1. Sn₂CuAg₅ (Pm), +2% uniaxial deformation along [010]: r2SCAN meta-GGA (remark: doubtful) shortest Cu–X distance (X in the first shell) 2.769 Å, first-shell Cu bond distance (max.) 3.065 Å